Simulation summary

Crystal, Symmetry, Case, Functional, E_vac − E_VBM [eV]
CaZrO3, R-3, (0001) surface, r2SCAN, 4.38